First-principles data

TiZrWN3 (P-6, #174) / PBEsol / volume: 10.5 Å³ per atom
Pb7SnTe8 (P4/mmm, #123) / HSE06 / calculated smallest direct gap: 0.794 eV